First-principles data

r²SCAN predicts that Ag₂Au₉Sb (P4/mmm) has a Re ε_r at 633 nm wavelength of -14 and an imaginary part of the dielectric function at 633 nm of 10. r²SCAN gives PdPtCuAl (F-43m) a Re ε_r at 633 nm wavelength of -7.2 and an imaginary part of the dielectric function at 633 nm of 13. r²SCAN+rVV10 gives La₄N₂Sb₃ (C2/m) a Re ε_r at 633 nm wavelength of 8.4 and an imaginary part of the dielectric function at 633 nm of 5.8. r²SCAN predicts that Pd₅ScSn (P4/mmm) has a Re ε_r at 633 nm wavelength of -0.66 and an imaginary part of the dielectric function at 633 nm of 33. r²SCAN predicts that Sr2MgAg4In3 (P-4m2) has a Re ε_r at 633 nm wavelength of -13 and an imaginary part of the dielectric function at 633 nm of 8.9. r²SCAN gives B₄C₃Cu₄Y₃ (I4/mmm) a Re ε_r at 633 nm wavelength of 0.02 and an imaginary part of the dielectric function at 633 nm of 12. r²SCAN gives LaNNiZn (P4/nmm) a Re ε_r at 633 nm wavelength of -1.3 and an imaginary part of the dielectric function at 633 nm of 19. r²SCAN gives C₃MoSc₂W (Cm) a Re ε_r at 633 nm wavelength of 1.1 and an imaginary part of the dielectric function at 633 nm of 15. r²SCAN predicts that MnRhTa₂ (P4/mmm) has a Re ε_r at 633 nm wavelength of 6.9 and an imaginary part of the dielectric function at 633 nm of 29. r²SCAN gives Ca₂CuSi₃ (Fmmm) a Re ε_r at 633 nm wavelength of 14 and an imaginary part of the dielectric function at 633 nm of 14. r²SCAN gives Sr2Ru2GeN (Immm) a Re ε_r at 633 nm wavelength of 1.2 and an imaginary part of the dielectric function at 633 nm of 11. r²SCAN gives Pt₂Rh₂Zr₇ (Imm2) a Re ε_r at 633 nm wavelength of -3.0 and an imaginary part of the dielectric function at 633 nm of 22.